Simulation summary

V2WAl (P4/mmm) by DFT-r2SCAN → average Bader volume of V 12.0 Å3, average Bader volume of W 20.4 Å3, average Bader volume of Al 14.0 Å3
CaLaAgGe (F-43m) by DFT-r2SCAN → average Bader volume of Ca 14.7 Å3, average Bader volume of La 24.0 Å3, average Bader volume of Ag 29.6 Å3, average Bader volume of Ge 34.4 Å3
Mg2Ag5Ga4 (P-1) by DFT-r2SCAN → average Bader volume of Mg 6.7 Å3, average Bader volume of Ag 21.1 Å3, average Bader volume of Ga 19.2 Å3
NiCo2O6 (C2/m) by r2SCAN+U+rVV10 → average Bader volume of Ni 6.7 Å3, average Bader volume of Co 6.7 Å3, average Bader volume of O 11.4 Å3
Ir2InB (Imm2) by DFT-r2SCAN → average Bader volume of Ir 17.4 Å3, average Bader volume of In 15.5 Å3, average Bader volume of B 6.4 Å3
Ca3LaAl8 (R3m) by DFT-r2SCAN → average Bader volume of Ca 14.6 Å3, average Bader volume of La 24.2 Å3, average Bader volume of Al 23.8 Å3
CsTiPSe5 (P-1) by r2SCAN+rVV10 → average Bader volume of Cs 37.1 Å3, average Bader volume of Ti 9.9 Å3, average Bader volume of P 15.0 Å3, average Bader volume of Se 34.2 Å3
T-50 boron by DFT-r2SCAN → average Bader volume of B 7.7 Å3
Co2RuIr (I-4m2) by DFT-r2SCAN → average Bader volume of Co 10.0 Å3, average Bader volume of Ru 13.8 Å3, average Bader volume of Ir 16.2 Å3
CaSnS3 (R-3) by DFT-r2SCAN → average Bader volume of Ca 13.7 Å3, average Bader volume of Sn 14.9 Å3, average Bader volume of S 30.5 Å3
SrCrAmO4 (I4mm) by r2SCAN+U → average Bader volume of Sr 15.6 Å3, average Bader volume of Cr 7.2 Å3, average Bader volume of Am 17.8 Å3, average Bader volume of O 12.5 Å3
Y4Bi2S9 (P-3c1) by r2SCAN+rVV10 → average Bader volume of Y 14.8 Å3, average Bader volume of Bi 22.2 Å3, average Bader volume of S 31.4 Å3
Nb2Mo8Mn (C2/m) by DFT-r2SCAN → average Bader volume of Nb 14.9 Å3, average Bader volume of Mo 16.5 Å3, average Bader volume of Mn 12.5 Å3
CaPO3F·2H2O (P-1) by r2SCAN+rVV10 → average Bader volume of Ca 11.6 Å3, average Bader volume of H 1.8 Å3, average Bader volume of P 2.8 Å3, average Bader volume of O 16.4 Å3, average Bader volume of F 15.0 Å3
Pt3AgB (R-3m) by DFT-r2SCAN → average Bader volume of Pt 17.1 Å3, average Bader volume of Ag 15.6 Å3, average Bader volume of B 5.8 Å3
Tl5In3Se8 (P-42m) by r2SCAN+rVV10 → average Bader volume of Tl 27.0 Å3, average Bader volume of In 19.4 Å3, average Bader volume of Se 31.8 Å3
YRh5Si2 (Immm) by DFT-r2SCAN → average Bader volume of Y 14.8 Å3, average Bader volume of Rh 17.9 Å3, average Bader volume of Si 10.0 Å3
SmPtSn (Pnma) by DFT-r2SCAN → average Bader volume of Sm 18.7 Å3, average Bader volume of Pt 27.1 Å3, average Bader volume of Sn 21.9 Å3
calcite-type ytterbium borate by DFT-r2SCAN → average Bader volume of Yb 12.3 Å3, average Bader volume of B 1.6 Å3, average Bader volume of O 14.4 Å3
Na2Ga2Te3 (C2/m) by r2SCAN+rVV10 → average Bader volume of Na 10.5 Å3, average Bader volume of Ga 19.3 Å3, average Bader volume of Te 48.4 Å3
MnNb3Se6 (P6322) by DFT-r2SCAN → average Bader volume of Mn 11.8 Å3, average Bader volume of Nb 14.4 Å3, average Bader volume of Se 25.9 Å3
ZrSe2Br2 (P-1) by r2SCAN+rVV10 → average Bader volume of Zr 13.0 Å3, average Bader volume of Se 29.5 Å3, average Bader volume of Br 33.2 Å3
Sr8In2Al (Immm) by DFT-r2SCAN → average Bader volume of Sr 27.1 Å3, average Bader volume of In 73.6 Å3, average Bader volume of Al 73.9 Å3
MnAu6Ge (I4/mmm) by DFT-r2SCAN → average Bader volume of Mn 11.2 Å3, average Bader volume of Au 19.0 Å3, average Bader volume of Ge 14.9 Å3